Computed values

compound & space group & case & theory & remark & calculated band gap [eV] & measured \\
\hline
monoclinic AgBiO₂ & P2₁/m & - & DD-r2SCANH with spin-orbit coupling & - & 2.5 & - \\
monoclinic BaMg₁₁Zn₁₂Se₂₄ & Pm & - & HSEsol & - & 2.8 & - \\
LaCrO3 & Pnma & - & r2SCAN+U & - & 2.9 & optical gap = 3.4 eV (orthorhombic, optical measurement) \\
BeGeP2 & I-42d & - & hybrid DFT (HSE06) & - & 1.6 & - \\
tetragonal CdPd₃S₄ & P4₂/m & - & hybrid DFT (HSE06) & - & 0.4 & - \\
hexagonal GaO & P6₃/mmc & no spin & hybrid DFT (HSE06) & - & 2.3 & - \\
orthorhombic BaTm₂Se₄ & Pnma & - & hybrid DFT (HSE06) & 4f levels left out & 2.1 & - \\
monoclinic Sr₂GdMoO₆ & P2₁/c & - & DFT (r2SCAN) & - & 0.0 & - \\